At the MACE-MPA-0 (machine-learned potential) level, ZnCo3N (Pm-3m) (remark: doubtful: the cell and its end members may not have kept one structure) shows a mixing energy relative to Co4N and Zn4N in the Pm-3m structure of -225.9 meV per atom.